{"compound": "CdGePAs", "space_group": "R3m", "system": "(11-20) facet, 4.1 Å thick", "method": "PBE", "ionization energy [eV]": 5.39}
{"compound": "2H-WSSe", "space_group": "P63mc", "system": "sheet, 2 layers", "method": "PBE", "electron effective mass [electron masses]": 0.61}
{"compound": "CdBiO2Br", "space_group": "P2_1/m", "system": "(010) facet, 4.2 Å thick", "method": "PBE+D3(BJ)", "remark": "doubtful: it includes the strain energy of another functional's geometry", "surface energy [J/m²]": 0.52}
{"compound": "SnGe", "space_group": "P3m1", "system": "(11-20) surface, 4.3 Å film, hydrogen-capped", "method": "r2SCAN", "electron affinity [eV]": 3.31}
{"compound": "ScTaRuFe", "space_group": "P4mm", "method": "PBEsol", "lowest optical phonon at the zone centre (negative if imaginary) [cm⁻¹]": 113.4}
{"compound": "ordered Hf0.5Ti0.5Si", "system": "slab model of the (100) surface, slab thickness of about 7 Å, indexed in the ordered cell, Ti atoms nearest the surface replaced with V", "method": "PBEsol", "density of states within about 0.2 eV of the Fermi level [states/eV per atom]": 0.657, "spin polarisation near the Fermi level [%]": 19.35, "largest spin moment on one atom [μB]": 1.226}
{"compound": "WMo2Se6", "space_group": "Cm", "system": "sheet, 2 layers", "method": "LDA", "remark": "doubtful", "ionization energy [eV]": 5.30}
{"compound": "As2Se3", "space_group": "C2/m", "system": "sheet, 1 layer", "method": "PET-OMAD-S+D3(BJ) (machine-learned potential)", "cleavage energy [J/m²]": 0.81}